Simulation summary

| crystal | theory | remark | result |
|---|---|---|---|
| Y2BiO2 (103)/CoSi2 (110) junction | r2SCAN+rVV10 | - | work of separation 1.65 J/m²; shortest distance across 1.72 Å; contact potential -1.44 eV |
| Fm-3m Cu(100) on Fm-3m SrO(100) | r2SCAN+rVV10 with HSE06 band edges | this method failed a lab check: a barrier's change between two metals on one substrate | electron barrier 1.62 eV; hole barrier 3.15 eV |
| CdGeAs2 (101) with a NaRhO2 (10-14) overlayer, lattice match 2 | r2SCAN+rVV10 with HSE06 band edges | - | valence offset (film less substrate) -0.514 eV; conduction offset (film less substrate) 2.28 eV |
| Au (111)/YCrO3 (100) junction | r2SCAN+rVV10 | - | shortest distance across 2.33 Å; interface dipole 0.822 eV |